compound; space group; system; method; remark; isotropic hyperfine coupling constant of ¹⁷⁷Hf [MHz]; axial part (A∥ − A_iso)/2 of the ¹⁷⁷Hf hyperfine tensor [MHz]
monoclinic HfO2; P21/c, no. 14; W_{Hf}-Sc_{Hf} complex, charge +2, spin 1/2, about C1 symmetry, nucleus: Hf with 7 O at 2.03 to 2.20 Å, 2.14 Å from the atom with the most spin; r2SCAN on HSE06 geometries; the isotropic part lacks core polarization; -18.0; -0.70
ordered Hf0.5Zr0.5O2; Pc, no. 7; Sc_{Hf}-La_{Zr} complex, polar orthorhombic phase, Hf and Zr in alternate (001) planes, charge -1, spin 1/2, about C1 symmetry, nucleus: Hf with 7 O at 2.03 to 2.26 Å, 3.98 Å from the atom with the most spin; PBEsol on HSE06 geometries; "this charge is never the stable one; the isotropic part lacks core polarization"; 9.51; 4.51